First-principles data

1. Hf2VMoGa2 (No. 115): WC computed band-gap energy 0.00 eV
2. MoTe3S8 (No. 166): r2SCAN+rVV10 (remark: doubtful: the cell and its end members may not have kept one structure) mixing energy relative to TeS2 and MoS2 in the R-3m structure 14.27 meV per atom
3. ZrSi2 (P6/mmm): DFT-r2SCAN ρ_calc 4.927 g/cm^3, mean nearest-neighbour (NN) spacing 2.516 Å, a-axis lattice constant 4.004 Å, cell parameter along the c axis 3.577 Å, shortest interatomic distance involving Zr 2.923 Å; vs experimental value: ZrSi2 (phase not stated): density 4.88 g/cm³ (orthorhombic)
4. KScTeSe (No. 1): DFT-HSE06 ΔEf -1.63 eV per atom
5. Cs2SrCdCl6 (No. 225), +1.6% biaxial strain parallel to (110): DFT-HSE06 volume per atom 33.5 Å3/atom
6. LaAg4In2 (No. 139): DFT-PBEsol ΔEf -0.25 eV per atom
7. NiY2SiO6 (No. 148): DFT-HSE06 computed band-gap energy 5.48 eV
8. WRu2Pt (P4/mmm): DFT-PBEsol volume per atom 14.2 Å3/atom
9. Mg4Rh3Ir (No. 166): BEEF-vdW volume per atom 15.5 Å3/atom
10. Hf3TaP4 (No. 156): SevenNet-l3i5 (machine-learned potential) (remark: without LO-TO splitting) maximum zone-center phonon frequency (no LO-TO splitting) 367 cm^-1
11. Bi2O2S (bismuth oxysulfide) (No. 58), +1% uniaxial strain parallel to [001]: DFT-r2SCAN elastic strain energy 0.742 meV per atom, σ_uniaxial (tensile > 0) 1.314 GPa
12. LuNbO4 (lutetium niobate) (No. 63): DFT-r2SCAN a-axis lattice constant 6.075 Å, b-axis lattice constant 8.924 Å, cell parameter along the c axis 6.885 Å, ρ_calc 5.906 g/cm^3, mean nearest-neighbour (NN) spacing 1.900 Å
13. Bi2Se2ICl (No. 8): rVV10 volume per atom 33.4 Å3/atom
14. MgLaAg2Cu2 (P-3m1): PET-MAD-S 1.6 (machine-learned potential) C44 22.10 GPa, polycrystalline Poisson's ratio ν (Hill average) 0.355, aggregate compressional wave velocity VP 3.844 km s⁻¹, transverse acoustic velocity vT in polycrystalline form 1.823 km s⁻¹, Debye temperature derived from elastic moduli 226.7 K
15. CaAgAs (P63mc): DFT-PBEsol lowest ω_opt(Γ) (< 0 if imaginary) 68.69 cm^-1
16. Li5HF4 (No. 166), +1% biaxial strain parallel to (0001): DFT-PBEsol volume per atom 8.2 Å3/atom
17. SrZn2SnGe (I4mm): DFT-HSE06 ΔEf -0.35 eV per atom
18. Sr3AlPO3 (No. 194): optB86b-vdW (remark: doubtful: it includes the strain energy of another functional's geometry) ΔEf -2.38 eV per atom
19. Ba2AlBiO6 (No. 225): B1WC computed lowest direct bandgap 1.380 eV
20. Ga2NSb (No. 26), -1.2% uniaxial strain parallel to [100]: DFT-r2SCAN lowest ω_opt(Γ) (< 0 if imaginary) 40.57 cm^-1
21. Al4TiGeO10 (No. 38): r2SCAN+D3(BJ)-ATM volume per atom 9.9 Å3/atom
22. CaLaRu2Sn2 (No. 99): MACE-MPA-0 (machine-learned potential) (remark: without LO-TO splitting) maximum zone-center phonon frequency (no LO-TO splitting) 185 cm^-1
23. Ni2AuZn (No. 65): DFT-PBEsol (remark: doubtful: the average over energy may be far from the value at the Fermi level itself, and can even change the other way) density of states within about 0.2 eV of the Fermi energy 0.660 states/eV per atom
24. Ta4Cu3AgAl4 (No. 10): DFT-r2SCAN ΔEf -0.24 eV per atom